unsupported (010) nanosheet comprising 6 cationic layers of m-HfO2 (P21/c), with 2 H2O taken up on each face per 26 Å² cell by r2SCAN+rVV10 (remark: not checked against measurements; sensitive to the arrangement of H; the k-mesh can miss a band edge) → ionisation potential averaged over the two faces 6.04 eV, electron affinity E_vac − EC (avg. of both sides) 1.33 eV, calculated electronic band gap (counting any surface states) 4.70 eV
substrate-free ZrO2 film 6 cation layers thick, cut parallel to the (001) plane of the tetragonal P42/nmc crystal, indexed on a 3.6 × 3.6 × 5.2 Å cell, at -1.5% biaxial strain, bare by r2SCAN+rVV10 (remark: not checked against measurements; the k-mesh can miss a band edge) → ionisation potential averaged over the two faces 7.80 eV, electron affinity E_vac − EC (avg. of both sides) 3.73 eV, calculated electronic band gap (counting any surface states) 4.07 eV
free-standing (111) slab of nonpolar orthorhombic (Pbcn) Hf0.5Zr0.5O2 with 3 cation layers, indexed on a 4.9 × 5.7 × 5.2 Å cell, Hf and Zr in alternate planes, bare by r2SCAN+rVV10 (remark: the same calculation in HSE06 missed its lab check; it may have no barrier to the lower form; only metastable; the k-mesh can miss a band edge) → depth of the bulk valence band maximum below the higher of the two surface vacuum levels 7.77 eV, ionisation potential from the bulk valence band maximum at the lower-vacuum-level face 7.67 eV